First-principles data

Within rVV10, SbP3S2Se4 [Cm] is found to have a mean nearest-neighbour distance of P of 2.217 Å and a mean nearest-neighbour distance of Sb of 2.648 Å. Within r2SCAN meta-GGA, CaGa2SiP2N2 [Fmm2] is found to have a mean nearest-neighbour distance of P of 2.249 Å.